We ran r2SCAN meta-GGA on RuPdGeSi in Pmn2₁, no. 31 and found that its unit-cell parameter a is 3.165 angstrom, its lattice constant b is 5.681 angstrom, its cell length c is 6.503 angstrom, its volumetric mass density is 8.753 g cm⁻³, its average nearest-neighbor distance is 2.445 angstrom and its shortest interatomic contact is 2.402 angstrom.
When a (11-20)-oriented surface of Ag₃Cu₂Al₃ in P3m1, no. 156 (7.1 Å thin film) is calculated with r2SCAN meta-GGA, the N(E) within ~0.2 eV of E_F is 0.298 states/eV per atom.
We ran r2SCAN+D3(BJ) on In substituting for Se (site 2 of 2) in γ-GaSe in R3m (1 in 14) and found that its unit-cell parameter a is 3.816 angstrom, its cell length c is 23.40 angstrom, its average bond length at the dopant site (3 nearest neighbors) is 2.605 angstrom and its change in cell volume per atom is 0.237 %.
When Ni2ZnSn3Pb in Cm is calculated with GGA-PBEsol, the v_L (polycrystal) is 3.829 km/s, the aggregate shear-wave velocity V_S is 2.001 km/s and the Debye temperature from elastic wave velocities is 246.6 K.
We ran r2SCAN+SOC on the (100) surface of ZrCuGeAs in P4/nmm (3.7 Å film) (remark: doubtful: it includes the strain energy of another functional's geometry) and found that its surface energy σ is 1.35 J m⁻².
We ran r2SCAN meta-GGA on Rb2KCu3P2 in R-3m and found that its enthalpy of formation is -0.37 eV/atom.
We ran HSE06 hybrid DFT on the neutral Va_W defect (6-fold site) in V₈W₅ in R-3m, no. 166 (vanadium-rich, 52 atoms/cell) (remark: doubtful: it includes the strain energy of another functional's geometry) and found that its energy of formation is 2.56 eV.
We ran HSE06 hybrid DFT on the neutral v_Pb defect (next to 1 As and 5 I) in Pb₄AsI₅ in P-1, no. 2 (30-atom host supercell) (remark: doubtful) and found that its total spin magnetic moment of the cell is 0.500 Bohr magnetons and its highest spin moment of any atom is 0.245 Bohr magnetons.
When the Cu_Ni defect in Pd₅Ni₄ in Immm, no. 71 (12.5% Cu doping) is calculated with r2SCAN meta-GGA, the N(E) within ~0.4 eV of E_F is 0.868 states/eV per atom, the spin polarization around the Fermi energy is -64.21 %, the total spin magnetic moment of the cell is 9.145 Bohr magnetons and the highest spin moment of any atom is 1.037 Bohr magnetons.
We ran r2SCAN meta-GGA on a (001)-oriented surface of Nb₆Mo₅Pt in Immm, no. 71 (6.8 Å thin film) and found that its E_vac − E_F is 4.70 eV.
We ran WC on a (110)-oriented surface of TiWB₂ in Amm2, no. 38 (4.4 Å thin film) and found that its theoretical band gap is 0.00 eV.
We ran WC on the neutral Va_Ge defect in TaVGe in P4/nmm, no. 129 (24-atom host supercell) and found that its N(E) within ~0.4 eV of E_F is 0.626 states/eV per atom.